## V5FeRu2 in Cmmm
HSE12 results
calculated band gap: 0.0 eV

## ZrV3B8 in P6/mmm
HSE06 results
calculated band gap: 0.0 eV

## Si2CGe in P-4m2, pressurized to 5 GPa
MS-PBEl results
calculated band gap: 0.0 eV

## Al5As4Sb in I-4, +0.8% uniaxial strain along [001]
MGGAC results
calculated band gap: 2.2 eV

## Mg2SSe in R-3m
HSE06 results
calculated band gap: 2.9 eV

## CoNiGeSi in Pmn21, at the lattice parameters of IrNiGeSi
PBEsol results
calculated band gap: 0.0 eV

## La2RhTe in R-3m
HSE06 results
calculated band gap: 0.0 eV

## Si3Sn in I4/mmm
LDA results
calculated band gap: 0.0 eV

## TiV2MoO6 in R3
HSE06 results
remark: doubtful
calculated band gap: 1.3 eV

## HfZrN2O in I4mm, at 12 GPa
HSE06 results
calculated band gap: 2.9 eV

## Ca2CdZn3Se6 in P3m1
HISS results
calculated band gap: 2.5 eV

## GeSiC2 in P-4m2
TM results
calculated band gap: 1.4 eV